Q: What does phonons alone in r²SCAN, at 300 K give for Ca<sub>2</sub>Ni<sub>2</sub>Rh (Immm)?
A: The mean free path of electrons at 300 K in r2SCAN, with any correction for spin-orbit coupling is 17.0 nm and the phonon-limited resistivity at 300 K in r2SCAN, with any correction for spin-orbit coupling is 13.91 μΩ cm.

Q: What does the Boltzmann equation for a metal (on r²SCAN's electron-phonon coupling, with PBEsol's spin-orbit correction) give for Hf<sub>2</sub>ZrSnN (Cmcm)?
A: The mean free path of electrons at 300 K in r2SCAN, with any correction for spin-orbit coupling is 4.5 nm, the phonon-limited resistivity at 300 K is 45.23 μΩ cm, the resistivity at 300 K of a square wire 8 nm wide in r2SCAN, with any correction for spin-orbit coupling is 29.7 μΩ cm, the Drude lifetime of the electrons at 300 K in r2SCAN, with any correction for spin-orbit coupling is 9.8 fs, the ratio of the highest to the lowest resistivity by direction in r2SCAN, with any correction for spin-orbit coupling is 5.16 and the phonon-limited resistivity at 300 K along the best direction in r2SCAN, with any correction for spin-orbit coupling is 22.49 μΩ cm.

Q: What does phonons alone in r²SCAN, at 300 K give for Sc<sub>4</sub>Ni<sub>7</sub>Si<sub>6</sub> (Im-3m)?
A: The mean free path of electrons at 300 K in r2SCAN, with any correction for spin-orbit coupling is 2.4 nm and the phonon-limited resistivity at 300 K is 108.56 μΩ cm.

Task: estimate the phonons alone in r²SCAN, at 300 K result for Y<sub>3</sub>GaN (Pm-3m).
Answer: mean free path of electrons at 300 K in r2SCAN, with any correction for spin-orbit coupling 8.7 nm and phonon-limited resistivity at 300 K 26.91 μΩ cm

Task: estimate the the Boltzmann equation for a metal (on r²SCAN's electron-phonon coupling, with PBEsol's spin-orbit correction) result for Lu5Pb3 (P63/mcm).
Answer: mean free path of electrons at 300 K in r2SCAN, with any correction for spin-orbit coupling 5.2 nm, phonon-limited resistivity at 300 K in r2SCAN, with any correction for spin-orbit coupling 99.38 μΩ cm, resistivity at 300 K of a square wire 8 nm wide in r2SCAN, with any correction for spin-orbit coupling 104.3 μΩ cm, Drude lifetime of the electrons at 300 K 17.2 fs, ratio of the highest to the lowest resistivity by direction in r2SCAN, with any correction for spin-orbit coupling 1.57 and phonon-limited resistivity at 300 K along the best direction in r2SCAN, with any correction for spin-orbit coupling 75.44 μΩ cm

Task: estimate the phonons alone in r²SCAN, at 300 K result for Ti2MoIn (P4/mmm).
Answer: mean free path of electrons at 300 K in r2SCAN, with any correction for spin-orbit coupling 5.0 nm and phonon-limited resistivity at 300 K in r2SCAN, with any correction for spin-orbit coupling 35.32 μΩ cm

Task: estimate the phonons alone in r²SCAN, at 300 K result for Ti<sub>2</sub>CdC MAX phase.
Answer: mean free path of electrons at 300 K in r2SCAN, with any correction for spin-orbit coupling 9.5 nm and phonon-limited resistivity at 300 K in r2SCAN, with any correction for spin-orbit coupling 16.19 μΩ cm

Task: estimate the the Boltzmann equation for a metal (on r²SCAN's electron-phonon coupling, with PBEsol's spin-orbit correction) result for YIrAl (Pnma).
Answer: mean free path of electrons at 300 K in r2SCAN, with any correction for spin-orbit coupling 3.8 nm, phonon-limited resistivity at 300 K in r2SCAN, with any correction for spin-orbit coupling 60.12 μΩ cm, resistivity at 300 K of a square wire 8 nm wide in r2SCAN, with any correction for spin-orbit coupling 39.0 μΩ cm, Drude lifetime of the electrons at 300 K 9.0 fs, ratio of the highest to the lowest resistivity by direction in r2SCAN, with any correction for spin-orbit coupling 6.78 and phonon-limited resistivity at 300 K along the best direction in r2SCAN, with any correction for spin-orbit coupling 31.68 μΩ cm

Q: What does the Boltzmann equation for a metal (on r²SCAN's electron-phonon coupling, with PBEsol's spin-orbit correction) give for Hf<sub>3</sub>TiN<sub>4</sub> (R-3m)?
A: The mean free path of electrons at 300 K in r2SCAN, with any correction for spin-orbit coupling is 3.8 nm, the phonon-limited resistivity at 300 K in r2SCAN, with any correction for spin-orbit coupling is 23.91 μΩ cm, the resistivity at 300 K of a square wire 8 nm wide in r2SCAN, with any correction for spin-orbit coupling is 32.4 μΩ cm, the Drude lifetime of the electrons at 300 K in r2SCAN, with any correction for spin-orbit coupling is 4.2 fs, the ratio of the highest to the lowest resistivity by direction is 1.15 and the phonon-limited resistivity at 300 K along the best direction is 22.88 μΩ cm.